Computed values

With r²SCAN with HSE06 band edges, we obtain for Li_Ca in triclinic Ti2HfCaO7 [P-1] (2i position, fractional coordinates 0.0, 0.25, 0.01) a transition level above valence band (+2/+1) of 1.06 eV, a transition level below conduction band (+2/+1) of 3.57 eV, a transition level above valence band (+1/-1) of 1.12 eV and a transition level below conduction band (+1/-1) of 3.51 eV.
With HSE, we obtain for interstitial Hf (Hf_i) diffusion in zinc blende ZnS (q=+4) (remark: In r2SCAN a form with the displaced host atom further from the guest, or the host further rearranged, lies up to 0.3 eV below the lowest compact form) a migration barrier (in all three dimensions) of 0.86 eV.
With HSE, we obtain for Ti_Si in monoclinic silicon(IV) sulfide [P21/c] a transition level above valence band (0/-1) of 2.74 eV and a transition level below conduction band (0/-1) of 1.34 eV.
With HSE, we obtain for the (10-4) triclinic Sn3In4O12 surface [P1] (outermost layer O, subsurface 4 O, from the bulk band edges) an ionization potential of 7.89 eV.
With r²SCAN, we obtain for neutral V_N in trigonal chromium heminitride [P-31m] (Wyckoff 2d, x = 1/3, y = 2/3, z = 0.5, nitrogen-rich growth) a formation energy of 1.71 eV.
With r²SCAN with HSE06 band edges, we obtain for Li_Mg in β-magnesium molybdate (4g (0, 0.18, 0)) an emission width at 300 K (electron capture at charge 0) of 0.77 eV.
Calculations on V_Mg in monoclinic GaMgAgSe3 [Cm] (growth conditions giving the lowest defect formation energy) with r²SCAN+rVV10 with HSE06 band edges (remark: further charges may be stable) yield a formation energy with Fermi level in mid gap of 0.71 eV.
With HSE, we obtain for the (011) double perovskite IrLa2LiO6 surface (outermost layer 2 Li, subsurface O, from the bulk band edges) an ionization potential of 4.33 eV.
With r²SCAN, we obtain for the (010) surface of BaMn3(PO4)3 [Imma] (ending in half a plane of O over half a plane of BaPO2, half a plane of O and MnO2) a computed gap at face of 0.00 eV.
Calculations on the (110) rock salt caesium hydride surface [Fm-3m] (outermost layer CsH, subsurface CsH, from the bulk band edges) with HSE yield an ionization potential of 3.83 eV.
With r²SCAN with HSE06 band edges, we obtain for O_P in cubic trimagnesium diphosphide [Ia-3] (24d: 0.27, 0, 0.25) an emission width at 300 K (hole capture at charge 0) of 0.46 eV.
With r²SCAN with HSE06 band edges, we obtain for Si vacancy in clinoenstatite (MgSiO3) [P21/c] (site 4e at 0.46 0.16 0.25) (remark: further charges may be stable) a zero phonon line (electron capture at charge 0) of 3.49 eV, a relaxation energy (electron capture at charge 0) of 3.73 eV, a mean phonon energy (electron capture at charge 0) of 63 meV, a lower bound on the Huang Rhys factor (electron capture at charge 0) of 59.0 and a classical barrier to nonradiative capture (electron capture at charge 0) of 0.00 eV.